Q: What does rVV10 give for Bi2S2Se (C2/m)?
A: The cell volume per atom is 28 Å³/atom.

Q: What does SCAN+rVV10 give for LiZnSn (F-43m)?
A: The cell volume per atom is 19 Å³/atom.